First-principles data

At the r2SCAN ΔSCF on r2SCAN+rVV10 geometries level, a surface Co atom (bonded to H and 9 Co; level with the adsorbate-free surface's top heavy atom; one of 2 alike) beside the adsorbed product of the step AlHMe2 → AlMe2* + H* on bare Co(0001) (coverage 1.19 per nm²) (remark: its lab check passed, but had no case like this; its calibration, in a metal, may not carry over; the product may have lower forms; about the mean of a spin-split line) shows an EB(Co 2p3/2) (EF = 0, calibrated to one experimental line) of 778.37 eV.